First-principles data

* Hf-doped Σ7 (21-30)[0001] symmetric tilt grain boundary of hcp Ru, Ru substitutional site, 2.3 Å off the boundary plane, 1 solute/0.61 nm²: r2SCAN (remark: this method missed its lab check) segregation energy from a substitutional site in bulk Ru (negative if bound) -0.79 eV
* S at the coincidence interface of Ru(0001) with Si-terminated 3C-SiC(111), one solute atom per 0.76 nm², matched at 4:3 surface cells, rotated by 30°, SiC strained by 1.4% and 1.4%: RPBE (remark: not checked against measurements; an idealized interface, with no sites tried inside the SiC) segregation energy from a substitutional site in bulk Ru (negative if bound) (most stable site) -1.17 eV